DFT results

| formula | space group | system | functional | result | experiment |
|---|---|---|---|---|---|
| t-hafnium oxide | - | (100) face, 3.6 Å film | HSE06@PBE | electron affinity (EA) 1.6 eV | HfO2 (phase not stated): electron affinity = 2.7 eV |
| orthorhombic Ge1 Si4 Sn3 | Fmm2 | - | PET-OMat-S (machine-learned potential) | Voigt–Reuss–Hill shear modulus 34.53 GPa; polycrystalline Young's modulus (Hill) 86.17 GPa; max. Γ phonon freq. (computed cell) 412.4 cm^-1; formation energy referenced to the Pmma phases of SiGe and SiSn 8.561 meV/atom | - |
| Pt2GeSi | P4mm | - | DFT-PBE | DOS within ~0.2 eV of EF 0.160 states/eV per atom; ⟨vF⟩ 7.844 10⁵ m/s | - |
| Ga2SeS | - | neutral S-on-Se antisite in a sheet, 48-atom cell | DFT-PBE | height difference Δz between the highest and lowest atoms 3.452 Å; mean outward displacement of first-shell atoms from the defect site 0.013 Å; largest host-atom relaxation distance 0.070 Å | - |
| orthorhombic K4 Sb3 | Cmcm | - | DFT-PBE | calculated bandgap 0.0 eV | - |
| Au1 Rb1 S1 | - | thin film exposing the (100) face, about 10 Å thick, with Tl for the outermost Au | MS2 | calculated Eg^dir 0.498 eV | - |
| Ag2ClBr | P3m1 | Ni substituting for Ag (next to 1 Br and 3 Cl), 1 in 18 | DFT-PBEsol | substitution energy 1.1 eV | - |
| monoclinic Cd2 Ge1 Li4 S8 Sn1 | Pm | - | PET-OMAD-S (machine-learned potential) | ΔEf -0.9 eV atom⁻¹ | - |